GaN, Sn_Ga-F_N complex, q = +1; r²SCAN (remark: such values missed their lab check, which had only other elements); initial-state Ga 2p core-level binding energy shift relative to the pristine crystal for an atom 2.2 Å from the defect center: 1.05 eV; Ga 2p binding energy shift from the defect-free crystal in the initial-state approximation, for one atom 2.3 Å from the defect centre (lower value of 2 site types at this distance): 1.00 eV; initial-state chemical shift of the gallium 2p binding energy, referenced to the perfect lattice, for the atom with the higher value of 2 distinct kinds lying 2.3 Å from the centre of the defect: 1.07 eV; initial-state Ga 2p core-level binding energy shift relative to the pristine crystal for an atom 3.2 Å from the defect center: 0.45 eV; Ga 2p ΔBE (initial state, defective minus perfect crystal, 3-atom average at 4.0 Å from the defect center): 0.35 eV
beta-Ga2O3, Ca_Ga, defect charge -1, Ga site with CN = 6, host d(Ga–O) = 1.94–2.07 Å; r²SCAN (remark: such values missed their lab check, which had only other elements); Ga 2p ΔBE (initial state, defective minus perfect crystal, 2-atom average at 3.1 Å from the defect center): -0.50 eV; Ga 2p ΔBE (initial state, defective minus perfect crystal, 2-atom average at 3.2 Å from the defect center): -0.43 eV; gallium 2p initial-state chemical shift in binding energy, referenced to the perfect lattice and averaged over the 2 atoms in the lower-valued of 2 distinct sets lying 3.3 Å from the centre of the defect: -0.41 eV; initial-state chemical shift of the gallium 2p binding energy, referenced to the perfect lattice, for the atom with the higher value of 2 distinct kinds lying 3.3 Å from the centre of the defect: -0.35 eV; initial-state Ga 2p core-level binding energy shift relative to the pristine crystal for an atom 3.4 Å from the defect center: -0.49 eV